Calculated properties

linear response in r2SCAN gives Ni3Sn7 (Im-3m) an electron-phonon interaction constant λ of 0.855.
linear response in r2SCAN predicts that Ti<sub>3</sub>AlO (Cmcm) has an electron-phonon interaction constant λ of 0.40.